Calculated properties

PBE+D3(BJ) predicts that a sheet of ZrTe₂ (P3̄m1, no. 164) (4 layers thick) has a work function of 4.89 eV.
r2SCAN gives a (0001)-oriented surface of SnO₂ (P3₂21, no. 154) (film 8.5 angstroms in thickness) (remark: doubtful: it includes the strain energy of another functional's geometry) an E_surf of 0.43 J/m2.
LDA predicts that a (112̄0)-oriented surface of Ge₅Si₂C (P3m1, no. 156) (film 7.5 angstroms in thickness) has a ⟨d_NN⟩ of 2.189 Å, a slab thickness d between the centres of the outermost atoms of 6.621 Å and a shortest interatomic distance of 1.780 Å.
optB88-vdW gives a neutral S vacancy (next to 3 Ta) in TaMoS2Se2 (P3m1) (24-atom cell, from the pure elements) (remark: doubtful: it includes the strain energy of another functional's geometry) a defect formation enthalpy ΔH_f of 3.27 eV.